Within MACE-MPA-0 (machine-learned potential), Ag2NbOsO6 (R-3) is found to have a formation enthalpy of -1.35 eV/atom.
Within PBE+D3(BJ), MoNbS2Se2 (P-6m2) is found to have a formation enthalpy of -0.93 eV/atom.
Within LDA, WSnTe4 (Pmn21) (remark: doubtful: it includes the strain energy of another functional's geometry) is found to have a formation enthalpy of 0.02 eV/atom.
LaIrSi3 (I4mm) was studied in LDA (remark: doubtful: it includes the strain energy of another functional's geometry), where its formation enthalpy equals -0.89 eV/atom.